Calculated properties

r2SCAN run on Ti at the Σ3 (111)[1-10] symmetric tilt grain boundary in fcc Cu, substituting for Cu 2.1 Å from the boundary plane, one solute atom per 0.66 nm² (remark: this method missed its lab check) finished: segregation energy relative to a substitutional site in bulk Cu (negative = favorable segregation) = 0.01 eV